Computed values

Compound & Case & Functional & Remark & Shortest bond from adsorbate S to surface Ti [angstrom] \\
\hline
MeSH adsorbed on bare C54-TiSi2(001) & coverage 0.64 per nm², intact & rev-vdW-DF2 & the thin slab distorts; the surface is metastable, as it has a lower form & 2.56 \\